Simulation summary

[HSE] LaPdIn [P-62m], (10-10) surface, 13.1 Å film: calculated E_gap = 0.00 eV
[r2SCAN+D3(BJ)] monoclinic Sr2AgGe2 [No. 12], (001) slab, 9.8 Å slab: calculated E_gap = 0.00 eV